DFT results

We ran r2SCAN on Na<sub>2</sub>BiSbSe<sub>4</sub> (space group Cm, no. 8) and found that its ε<sub>∞</sub> is 9.32, its lowest optical phonon frequency at Γ is -15 cm^-1 and its highest Γ-point phonon frequency including LO–TO splitting is 212 cm^-1.

We ran HSE06 on Ba<sub>4</sub>Mg<sub>2</sub>B<sub>3</sub>C<sub>9</sub>O<sub>15</sub>N<sub>9</sub> (space group P1, no. 1) and found that its ε<sub>∞</sub> is 3.07, its lowest optical phonon frequency at Γ is 68 cm^-1 and its highest Γ-point phonon frequency including LO–TO splitting is 1629 cm^-1.

When MgGa6Al5Nb3O24 (space group Cm) is calculated with r2SCAN, the ε<sub>∞</sub> is 4.45, the lowest optic-mode frequency ω<sub>opt</sub>,min is -110 cm^-1, the highest Γ-point phonon frequency including LO–TO splitting is 856 cm^-1, the maximum principal refractive index n<sub>max</sub> is 2.47 and the largest principal Born effective charge of Nb is 11.01 e.

We ran HSE06, on the structure from r²SCAN+U on LaGdCuTiO<sub>6</sub> (space group P1, no. 1) and found that its ε<sub>∞</sub> is 4.98.

When Ba<sub>5</sub>Hf<sub>4</sub>S<sub>13</sub> (space group I4/mmm, no. 139) is calculated with HSEsol, the ε<sub>∞</sub> is 6.93, the lowest optical phonon frequency at Γ is 25 cm^-1 and the highest Γ-point phonon frequency including LO–TO splitting is 430 cm^-1.

We ran r2SCAN on Ga<sub>2</sub>Nb<sub>4</sub>O<sub>13</sub> (space group C2/m, no. 12) and found that its ε<sub>∞</sub> is 4.48, its lowest optic-mode frequency ω<sub>opt</sub>,min is 51 cm^-1, its highest Γ-point phonon frequency including LO–TO splitting is 1001 cm^-1, its maximum principal refractive index n<sub>max</sub> is 2.15 and its largest principal Born effective charge of Nb is 7.28 e.

We ran HSEsol on BaHfP2 (space group I-42d) and found that its ε<sub>∞</sub> is 8.50, its lowest optical phonon frequency at Γ is 64 cm^-1 and its highest Γ-point phonon frequency including LO–TO splitting is 404 cm^-1.

We ran r2SCAN on Hg<sub>8</sub>Mo<sub>3</sub>O<sub>13</sub> (space group P2/c, no. 13) and found that its ε<sub>∞</sub> is 6.36.